Calculated properties

We ran r²SCAN on Ag3 Al4 La1 O12 [Im-3] and found that its volume per atom is 10.0 Å^3/atom. When Li2CaPN3 [C2/c] is calculated with r²SCAN, the volume per atom is 10.8 Å^3/atom.